DFT results

compound	symmetry	functional	hydrostatic bulk modulus [GPa]
tetragonal Mg$_{5}$NiCu$_{4}$	P4/mmm, No. 123	r2SCAN	79.5
monoclinic Ba$_{2}$AgBiO$_{6}$	C2/m, No. 12	r2SCAN	57.1
tetragonal Sr$_{2}$Ni$_{3}$IrSb$_{4}$	P$\bar{4}$m2, No. 115	r2SCAN	88.5
α-BP$_{3}$N$_{6}$	-	r2SCAN	188
tetragonal Sr$_{2}$Ca$_{2}$Zn	I4/mmm, No. 139	r2SCAN	18.7
hexagonal V$_{2}$CS	P6$_{3}$/mmc, No. 194	r2SCAN	171
monoclinic Ag$_{2}$CdSnTe$_{3}$S	Cm, No. 8	r2SCAN+rVV10	45.8
monoclinic Bi$_{5}$Al$_{2}$O$_{12}$	C2/m, No. 12	r2SCAN	131